r2SCAN gives Ga on Al's site near the interface of Al2O3 on cation-terminated In0.5Ga0.5As(001) (1.6 Å into the amorphous Al2O3 from interface 2, the lower cation-terminated (001) face of In0.5Ga0.5As against Al2O3, at a site bonded to 4 O) (remark: one site in one model; shallow levels aren't counted; includes a wider rearrangement of the stack) a sole stable charge state within the In0.5Ga0.5As band gap of 0.00 e.